DFT results

Q: What does r²SCAN give for In₃PtLa₂ (#194)?
A: The ⟨V_Bader⟩(La) is 24.4 Å3, the ⟨V_Bader⟩(Pt) is 27.3 Å3 and the ⟨V_Bader⟩(In) is 24.0 Å3.

Task: estimate the r²SCAN+rVV10 result for SrRbSbCl₆ (#149).
Answer: ⟨V_Bader⟩(Rb) 29.1 Å3, ⟨V_Bader⟩(Sr) 19.0 Å3, ⟨V_Bader⟩(Sb) 18.6 Å3 and ⟨V_Bader⟩(Cl) 37.2 Å3

Q: What does r²SCAN give for Ni₂CoY (#166)?
A: The ⟨V_Bader⟩(Y) is 14.4 Å3, the ⟨V_Bader⟩(Co) is 13.8 Å3 and the ⟨V_Bader⟩(Ni) is 14.6 Å3.

Q: What does r²SCAN give for ZnHf₄C₃ (#194)?
A: The ⟨V_Bader⟩(Hf) is 12.5 Å3, the ⟨V_Bader⟩(Zn) is 23.7 Å3 and the ⟨V_Bader⟩(C) is 13.9 Å3.